*CH3C(NH)NH2 → *CH3C(N)NH2 + *H on the Al/Co-terminated CoAl(110) facet | RPBE//rev-vdW-DF2 | forward activation barrier from the adsorbed reactant 0.56 eV | apparent activation barrier, referenced to the gas-phase reactant 0.02 eV
4H-silicon carbide (P63mc, #186), Se atom occupying a C lattice site, ground-state configuration in each charge state | HSE06 (remark: not checked against measurements) | minimum eigenvalue of the elastic dipole tensor P(q = +1), electron chemical potential at the VBM (positive for a defect that expands the host) 16.4 eV | middle eigenvalue of the elastic dipole tensor, charge state +1, EF at the valence band maximum (positive for lattice expansion) 21.2 eV | maximum eigenvalue of the elastic dipole tensor Pij for q = +1 and EF = E_VBM (positive = expansive) 22.5 eV
3-atom Cu nucleus on a W(110) substrate, most stable three-dimensional or standing geometry | r2SCAN+rVV10 | minimum Cu–Cu distance within the cluster 2.31 Å | closest contact with a surface W atom 2.51 Å | Q_Bader of the cluster -0.47 e | Hirshfeld net spin population N↑ − N↓ of the cluster 0.0 Bohr magnetons | cluster adhesion energy referenced to the unrelaxed gas-phase cluster in its supported shape (positive means bound) 6.63 eV
one Mo atom on free-standing graphene with a divacancy whose 4 rim atoms are each terminated by one H | r2SCAN+rVV10 (remark: not checked against measurements; a trap on the path costs more to leave) | Eb for penetration through the sheet, from the landing site 2.26 eV
gas-phase reaction Nb(NtBu)(OiPr)3 → Nb(NtBu)(OiPr)2 + OiPr | a collision-limit estimate on PBE0-D3(BJ) (remark: not checked against measurements) | log10(k∞,max/s⁻¹) at 200 °C -27.0 | log10(k∞,max/s⁻¹) at 300 °C -18.5 | log10(k∞,max/s⁻¹) at 400 °C -12.5
SbO2 + Br⁻ channel of DEA to gaseous SbO2Br | PBE0-D3(BJ)//ωB97X-D3(BJ) (remark: not checked against measurements) | thermochemical onset at 0 K -1.24 eV
amorphous In-Ga-Zn-O (In:Ga:Zn = 2:1:1), Zn atom (bonded to 4 O; to 5 O without the defect; 3.50 Å from the defect) at an O vacancy holding one H (charge -1; as H on metal; the missing O was bonded to 2 In and 1 Ga; nearest metals In at 1.9 Å, Ga at 2.1 Å, In at 2.3 Å, Zn at 2.7 Å and Zn at 3.2 Å) | r2SCAN (remark: such values missed their lab check; a learned potential made the glass; it may ionize in a larger cell; metals trap two of the electrons, and in HSE06 such forms are almost never as stable as charge +1) | nuclear quadrupole coupling constant C_Q of ⁶⁷Zn 37.9 MHz | η (EFG) 0.39
bare Mo(110), CF3C2H4SH adsorbed, 1.12 nm² cell | RPBE//r2SCAN+rVV10 (remark: not checked against measurements) | molecular ΔE_ads (negative for binding) -0.75 eV
HCHO adsorbed on the α-quartz SiO2 (0001) surface (9.7 geminal silanols nm⁻²), undissociated, 0.70 molecules/nm² | r2SCAN+rVV10 (remark: at best metastable, as a reacted form is lower in r2SCAN+rVV10) | shortest H···O hydrogen-bond distance (surface O-H donor) 1.87 Å | largest change in C-O bond length on adsorption 0.009 Å | largest change in C-H bond length on adsorption -0.006 Å
sinoite (disilicon dinitride oxide), P atom occupying a Si lattice site, ground-state configuration in each charge state | HSE06 (remark: not checked against measurements) | minimum eigenvalue of the elastic dipole tensor P(q = -1), electron chemical potential at the VBM (positive for a defect that expands the host) -2.9 eV | middle eigenvalue of the elastic dipole tensor, charge state -1, EF at the valence band maximum (positive for lattice expansion) 5.6 eV | maximum eigenvalue of the elastic dipole tensor Pij for q = -1 and EF = E_VBM (positive = expansive) 13.9 eV
melt-quenched amorphous InGaZnO4 (quench rate 270 K/ps), O atom (bonded to 2 In and 1 Zn at 1.89 to 2.05 Å), melt-quench model no. 2, without defects | r2SCAN (remark: such values missed their lab check; a learned potential made the glass) | nuclear quadrupole coupling constant C_Q of ¹⁷O 5.65 MHz | η (EFG) 0.60
bare (110) face of RuAl, Al atom (in AlCl2; bonded to 2 Cl, and to 2 Ru of the surface) of reacted AlCl3 (split into AlCl2 (on Ru) and Cl (on Al and Ru)), adsorbate coverage of 1.00 per nm² | r2SCAN ΔSCF on r2SCAN+rVV10 geometries (remark: not checked against measurements; other products may be lower) | ΔEB(Al 2p3/2) relative to Al bound to 3 Cl in AlCl3(g), with the adsorbate-free work function φ added to the Fermi-referenced EB -4.55 eV | initial-state Al 2p3/2 binding energy shift (vs. Al bound to 3 Cl in gaseous AlCl3, work function of the adsorbate-free surface added) -1.45 eV | relaxation contribution to the Al 2p3/2 chemical shift relative to Al bonded to 3 Cl in the free AlCl3 molecule, after addition of the adsorbate-free substrate's work function -3.10 eV
SiO2/Si(110) (model 2), O atom (bonded to 2 Si at 1.62 to 1.65 Å with an angle of 150°; 3.5 Å from the defect's centre; 0.1 Å into the amorphous SiO2 from the interface) at a Si dangling bond (backed by three Si, a centre of the Pb family) (charge 0; spin moment 1 μB; 1.2 Å into the Si from the interface) in a stack | PBEsol ΔSCF on HSE06 geometries (remark: atoms' shifts narrowly missed their lab check; one small model of the interface; the mean of any spin-split line) | oxygen 1s binding energy minus its average over the interior of the amorphous SiO2 lacking the defect -1.01 eV
cleavage of the VCl2(SH)–Cl bond in gas-phase VCl3(SH) | B2GP-PLYP-D3(BJ)//ωB97X-D3(BJ) (remark: not checked against measurements) | BDE(0 K) 3.54 eV
OSG (SiCOH) with a Si-CH2-Si to Si-O-Si ratio of 1:3 (Si32C16O48H32 cell), reaction Si-O + H2 → Si-H + H-O of one molecule with one Si-O bond, attack at the Si of one SiO3C1 unit, 1.63 Å bond picked for low saddle-point energy, leaving O shared by 2 Si with a bridging angle of 127° | transition-state theory on r2SCAN+rVV10 (remark: not checked against measurements; the glass is a bond-switching model; the highest of 2 saddles; no tunnelling or back reaction) | log10(A/s⁻¹) at 25 °C (ZPE term included in A) 10.9 | base-10 logarithm of the unimolecular rate constant in s⁻¹ for reaction of the pre-reactive complex at 400 °C -7.2 | log10 of the rate in s⁻¹, normalized per bond, at the equilibrium gas loading for 1 bar and 400 °C -11.5 | log10(A/s⁻¹) at 400 °C (ZPE term included in A) 10.9 | base-10 logarithm of the unimolecular rate constant in s⁻¹ for reaction of the pre-reactive complex at 900 °C 0.3 | log10 of the rate in s⁻¹, normalized per bond, at the equilibrium gas loading for 1 bar and 900 °C -3.8
pristine (010) facet of Pnma NiSi (smallest lattice constant b), surface Ni atom (bonded to 4 Si, and to Mg of the adsorbate; level with the adsorbate-free surface's top heavy atom) beside intact adsorbed MgCp2, adsorbate coverage of 0.89 per nm² | r2SCAN+rVV10 (remark: the thin slab distorts; the surface is metastable, as it has a lower form; partly dissociated, with a bond stretched by over 18%; at best metastable, as a reacted form is lower) | Ni-Si bond length (min) 2.21 Å | length of the longest nickel–silicon bond 2.35 Å | surface–adsorbate Ni–Mg bond length 2.85 Å